Computed values

| formula | space group | system | functional | remark | result |
|---|---|---|---|---|---|
| Zr4AgGa | I422 | -2.4% uniaxial strain along [100] | r2SCAN meta-GGA | - | unit-cell edge length c 5.264 Å; ρ 7.258 g/cm3; mean nearest-neighbour distance 2.817 Å; shortest Ag nearest-neighbour distance 2.632 Å; maximum distance from Ag to its first-shell neighbors 2.933 Å; mean lateral strain ε_lat 0.992 % |
| RbBaBi | P63/mmc | - | optB88-vdW | - | E_f -0.8 eV per atom |
| HfTa₃C₂N₂ | P3m1 | - | DFT (PBEsol) | - | electrical resistivity at 300 K 45 uOhm cm |
| ordered Cd₀.₅Hg₀.₅S₀.₅Te₀.₅ | Pmm2 | (001)-plane biaxial strain: -0.8% | r²SCAN+rVV10 | doubtful: the gap is so narrow that the bands may be crossed or inverted | calculated E_g^dir 0.053 eV |
| Ni₂CuIn₃ | Cmmm | - | MACE-MPA-0 (machine-learned potential) | without LO-TO splitting | ω_max(Γ) 216 1/cm |
| MgLaNi2P2 | P-3m1 | - | DFT-LDA | - | E_f -1.0 eV per atom |
| LaLuSi₂O₇ | C2 | at the lattice parameters of YLuSi₂O₇ | r2SCAN meta-GGA | without LO-TO splitting | ω_max(Γ) 1038 1/cm |
| MgB2Se3S | Cm | - | DFT (PBEsol) | - | longitudinal acoustic velocity (polycrystalline average) 4.073 km s⁻¹; speed of sound (shear waves, polycrystal) 2.370 km s⁻¹; Debye temperature from elastic wave velocities 293.3 K |